Computed values

r2SCAN gives MnFe2Pd9 (space group P4/mmm) a Mn 3d contribution to N(E$_{F}$) in states per eV per Mn atom of 0.10, a Fe 3d contribution to N(E$_{F}$) in states per eV per Fe atom of 0.31 and a Pd 4d contribution to N(E$_{F}$) in states per eV per Pd atom of 0.60.
r2SCAN gives K2TlF3 (space group C2/m) a number of electrons in occupied 3p states per K atom of 6.0, an occupied K 3p band centre relative to the VBM of -11.35 eV, a number of electrons in occupied 6s states per Tl atom of 1.8, an occupied Tl 6s band centre relative to the VBM of -2.69 eV, a number of electrons in occupied 6p states per Tl atom of 0.5 and an occupied Tl 6p band centre relative to the VBM of -2.61 eV.
r2SCAN predicts that Ir$_{2}$Ga$_{2}$Si (space group P$\bar{3}$m1, no. 164) has a DOS at E$_{F}$ with SOC of 0.39 per eV per atom.
r2SCAN shifted to the HSE06 gap gives Tl4PuO5 (space group I4/m) an ordinary index n$_{o}$ at 589 nm (E ⊥ c) of 2.72 and a n$_{c}$(589 nm) of 2.61.